{"compound": "enargite-type Cu3PS4", "method": "r2SCAN+rVV10", "modulus of rigidity (G) [GPa]": 39, "elastic modulus [GPa]": 103}
{"compound": "LiBiSiO4", "space_group": "Pnma", "system": "(101) surface", "method": "DFT (r2SCAN)", "surface energy γ [J/m²]": 0.7}
{"compound": "GaInTl2Te4", "space_group": "No. 121", "system": "neutral point defect v_Ga, at the Ga-rich extreme", "method": "r2SCAN+rVV10", "defect formation energy [eV]": 2.7}
{"compound": "TiReSi", "space_group": "P-62m", "method": "DFT (r2SCAN)", "modulus of rigidity (G) [GPa]": 143, "elastic modulus [GPa]": 358}
{"compound": "cation-ordered rock-salt NbLi3O4", "system": "(310)-oriented surface", "method": "DFT (r2SCAN)", "surface energy γ [J/m²]": 0.8}
{"compound": "spinel Sc2MgSe4", "space_group": "No. 227", "system": "point defect H_i", "method": "the study of a defect (r2SCAN+rVV10, against HSE06's band edges)", "E_f(H_i⁺, EF = E_VBM) [eV]": 0.62, "energy of formation of the defect with the Fermi energy at the gap centre, in the growth limit that favours it [eV]": 1.63}
{"compound": "NbTa31Li32O64", "space_group": "No. 187", "method": "DFT (r2SCAN)", "formation enthalpy [eV/atom]": -2.6}
{"compound": "Fe9Sc2Th", "space_group": "No. 166", "system": "(10-11)-oriented surface", "method": "DFT (r2SCAN)", "surface energy γ [J/m²]": 2.0}